Calculated properties

According to DFT (r2SCAN), a calcite-type ScBO3(10-14) slab has an IP of 7.10 eV. According to DFT (r2SCAN), Hf2Ni5N (P-3) (remark: the magnetic order is undecided) has a net magnetic moment μ of 0.00 μB/atom. According to r2SCAN+rVV10, BiGeNbSe6 (P1) has a formation enthalpy of -0.52 eV atom⁻¹. According to r2SCAN+rVV10, NbAl2C3 (P21/c) has a net magnetic moment μ of 0.00 μB/atom.